[rev-vdW-DF2] reaction AlH(Cp)* → AlH* + (Cp)* on Al-terminated RuAl(100) (remark: this method missed its lab check; DFT didn't follow the whole path): ETS − EIS, with the adsorbed reactant as initial state = 0.35 eV
[harmonic transition-state theory on RPBE//rev-vdW-DF2] SiHOC(CH3)(CHC(CH3)(O))* → SiH* + acac* on Co(0001), acac: acetylacetonate: log10 of the forward rate coefficient in s⁻¹ at 200 °C = 4.6, log10 of the forward rate coefficient in s⁻¹ at 300 °C = 6.0, log10 of the forward rate coefficient in s⁻¹ at 400 °C = 7.0, base-10 logarithm of the per-site reverse rate constant in s⁻¹ at 300 °C and unit coverages = 7.6
[hybrid DFT (HSE06)] O1 Zn1, point defect V_Zn, charge +1, spin 3/2, about C3v symmetry, nucleus: Zn with 4 O at 1.94 to 2.01 Å, 2.01 Å from the atom with the most spin, mean of 3 alike (remark: the isotropic part lacks core polarization): ⁶⁷Zn HFC tensor eigenvalue of least magnitude = -4.86 MHz, principal component of A(⁶⁷Zn) with the second-largest absolute value = -7.09 MHz, ⁶⁷Zn principal hyperfine coupling constant (largest in magnitude) = -7.22 MHz
[DFT (r2SCAN)] amorphous ZnSnO3 with one added Cu atom, q = +2, mean over supercells (remark: a learned potential made the glass): QTAIM charge of Cu at the start of migration = 1.17 e, M_tot (initial state of migration) = 1 μ_B, nearest-neighbour distance of Cu in the initial state of migration = 1.88 angstrom, strain energy of the glass in the initial state of migration = 2.62 eV
[DFT (r2SCAN)] am-Ga2O3, O atom (bonded to 3 Ga; 2.19 Å from the defect) at an O vacancy holding one H (charge -1; as H on metal; the missing O was bonded to 3 Ga; nearest metals Ga at 1.1 Å, Ga at 1.6 Å, Ga at 2.5 Å, Ga at 3.1 Å and Ga at 3.4 Å) (remark: not checked against measurements; a learned potential made the glass; metals trap two of the electrons, and in HSE06 such forms are almost never as stable as charge +1; without the cell's charged background, about 0.2 eV higher per unit of positive charge; with the core hole its sign may differ): initial-state O 1s core-level binding energy shift relative to the O average in the defect-free film = -0.02 eV, initial-state O 1s core-level binding energy shift relative to the same atom in the defect-free structure = 0.00 eV
[r2SCAN on r2SCAN+rVV10 geometries] Ir(111) slab with a p(2×2) array of O adatoms in threefold fcc positions (¼ monolayer), N atom (bonded to 2 C and Ti, and to Ir of the surface; one of 2 alike) of intact adsorbed Ti(NMe2)4, 0.98 nm⁻² coverage (remark: partly dissociated, with a bond stretched by over 18%): Bader atomic charge q(N) in the electronic ground state = -1.10 e, final-state Bader charge of N, including the core-hole charge = -1.13 e, extra electrons in the adsorbate's Bader volumes with the core hole relative to the ground state (overestimate of charge transfer) = 0.67
[r2SCAN+rVV10] (001)-oriented SrVO3/P4mm-BaTiO3/SrVO3 heterostructure with SrO-terminated electrodes under short-circuit boundary conditions, 17-cation-layer film, TiO2 termination, SrVO3 (cubic perovskite) strained to the film lattice, abrupt monodomain model (remark: not checked against measurements; carriers spilled into the film in r2SCAN+rVV10, so barriers and fields reflect a pinned band edge, not the interface): mid-film out-of-plane polarization as a fraction of the bulk value = 76 %
[HSE06 on r2SCAN geometries] amorphous indium gallium zinc oxide with an atomic ratio of In:Ga:Zn = 4:1:1, O vacancy (charge +1; the missing O was bonded to 3 In and 1 Zn; nearest metals In at 2.2 Å, In at 2.3 Å, Zn at 2.6 Å, In at 2.6 Å and Ga at 3.3 Å) (remark: not checked against measurements; a learned potential made the glass; it may ionize in a larger cell; this form is never the stable one in HSE06): second-moment width √M2 of the full In, Ga and H ESR hyperfine envelope = 258.1 mT, second-moment width √M2 of the full In, Ga and H ESR hyperfine envelope omitting the nucleus with the largest share of M2 = 88.2 mT, participation ratio P of the spin distribution (~170-atom cell, whole cell = 1) = 0.073
[r2SCAN+rVV10] bare (100)-oriented silicon surface with asymmetric dimers in a primitive (2×2) pattern, N atom (bonded to N, and to Si of the surface) of intact adsorbed N2O, 0.85 nm⁻² coverage (remark: at best metastable, as a reacted form is lower): d_N-N = 1.30 angstrom, bond length between adsorbate N and surface Si = 1.80 angstrom, Δz above the uppermost heavy atom of the adsorbate-free surface = 1.3 angstrom
[r2SCAN ΔSCF on HSE06 geometries] structural model 2 of SiO2 on (001)-oriented Si, O atom (bonded to 2 Si at 1.61 to 1.62 Å with an angle of 159°; 3.5 Å from the defect's centre; 0.2 Å into the Si from the interface) at a Si dangling bond (backed by three O) (charge 0; spin moment 1 μB; 2.6 Å into the amorphous SiO2 from the interface) in a stack (remark: atoms' shifts narrowly missed their lab check; one small model of the interface; the mean of any spin-split line): defect-induced shift in the O 1s binding energy of the same atom = 0.01 eV
[scalar-relativistic CCSD(T)] calcium–lanthanum neutral-atom pair in isolation, lowest state identified, atoms colliding head-on, vs. initial relative kinetic energy (remark: not checked against measurements): minimum internuclear distance at a collision energy of 10 eV = 1.832 angstrom, minimum internuclear distance at a collision energy of 30 eV = 1.500 angstrom, minimum internuclear distance at a collision energy of 100 eV = 1.156 angstrom, minimum internuclear distance at a collision energy of 300 eV = 0.873 angstrom, minimum internuclear distance at a collision energy of 1000 eV = 0.609 angstrom, minimum internuclear distance at a collision energy of 3000 eV = 0.4233 angstrom
[ωB97M-V//ωB97X-D3(BJ)] gaseous Hf(OMe)2, name: dimethoxohafnium: spin multiplicity of the ground state = 1
[r2SCAN + Landauer transport] the bcc Mo(110) / 7.1 S atoms per nm² / bcc Mo(110) junction, listed from the bottom up, close-packed rows parallel (remark: this method missed its lab check on sharp joins of pure metals; an idealized interface): resistance-area product = 0.923 fΩ m², average electron reflection coefficient = 51.7 %, Landauer conductance per unit area = 0.5596 ×10¹⁵ S/m²
[PBEsol ΔSCF on r2SCAN+rVV10 geometries] gaseous pentamethylcyclopentadiene (C5Me5H), C atom (bonded to 3 H and C; C-C 1.49 Å; the higher in binding energy of 2 such; one of 2 alike), isolated-molecule calculation: C 1s core-electron binding energy (CEBE) relative to vacuum after calibration to a single measured line = 290.37 eV, XPS chemical shift of C 1s vs. C bonded to 4 H in CH4(g) = -0.47 eV
[r2SCAN+rVV10] amorphous Si3N4 with surface densities of 4.3 NH2 and 4.3 NH per nm², reaction N-H* + RuCpEt(CO)2 → N-RuEt(CO)2* + CpH (RuCpEt(CO)2 = dicarbonyl(cyclopentadienyl)(ethyl)ruthenium) at a full inhibitor layer of acetic acid (bound by AcOH + NH2* → C2H3O2* + NH3; 4.3 per nm²), less one molecule per cell,, slab cell with a surface area of 1.16 nm² (remark: one patch of a glass that a learned potential made; the slab has a lower form): Bader charge on the reacting N atom in the transition state = -1.67 e, Bader charge on the reacting H atom in the transition state = 0.33 e, Bader charge on the reacting Ru atom in the transition state = 1.01 e, Bader charge on the reacting C atom in the transition state = -0.17 e
[r2SCAN+rVV10] HfO2:Si (Pca2₁, Si on 6.25% of cation sites), in-plane lattice fixed to the polar phase's (111) plane at -1% biaxial strain, most stable orientation of this phase, one Hf30Si2O64 special quasirandom structure: mean Bader net atomic charge on silicon = 3.31 e, mean Bader net atomic charge on hafnium = 2.73 e, mean Bader net atomic charge on oxygen = -1.38 e